Simulation summary

With DFT-r2SCAN, we obtain for dilute-limit Ag incorporation in Co8Mn [I4/mmm, No. 139] a solution energy of Ag relative to its pure element of 1.17 eV, an E_sol(Ag) at the solubility limit of 1.17 eV and a volume change per Ag solute atom of 3.3 Å^3.
Calculations on TiSc3N4 (201) [Cmmm, No. 65] with RPBE yield an Ead of H using RPBE of 0.31 eV.